Calculated properties

r2SCAN predicts that P segregant at the Σ11 (113)[1-10] STGB in fcc Ir (one solute atom per 0.86 nm²) (remark: not checked against measurements) has a solute segregation energy at the as-cleaved fracture surface, no redistribution to more stable sites, relative to a substitutional site in bulk Ir (negative means attraction to the surface) of -2.97 eV.